1. TiTa₅C₆ (space group C2/m, monoclinic): r²SCAN worst-axis resistivity scaling figure of merit ρ0 × λ 9.04 ×10⁻¹⁶ Ω m²
2. PdPt₅Te₁₂ (space group C2/m, monoclinic): r2SCAN+rVV10 worst-axis resistivity scaling figure of merit ρ0 × λ 43.8 ×10⁻¹⁶ Ω m²